Simulation summary

## ScAgGa (space group P-6m2)
DFT-r2SCAN results
formation energy: -0.47 eV per atom

## CuZr2S4 (space group No. 227)
DFT-r2SCAN results
shear modulus μ: 34 GPa
modulus of elasticity: 91 GPa